DFT results

Crystal, Theory, Remark, Rate per path of hopping along the step's foot (25 °C) [s⁻¹], Rate per path of hopping along the step's foot (100 °C) [s⁻¹], Rate per path of hopping along the step's foot (250 °C) [s⁻¹], Rate per path of hopping along the step's foot (400 °C) [s⁻¹]
a single Co adatom at a B step (with a triangular microfacet) of Ru(0001), transition-state theory on r2SCAN+rVV10 with PBEsol's prefactor, this method missed its lab check on barriers; the program warned about an electronic state; the slab's magnetism may be an artefact, 3000, 180000, 1.9e+07, 2.5e+08
"single magnesium adatom at the B-type step edge, with its triangular microfacet, on gold (111)", transition-state theory on r2SCAN+rVV10, this method missed its lab check on barriers, 1.3e+09, 6e+09, 3.4e+10, 8.9e+10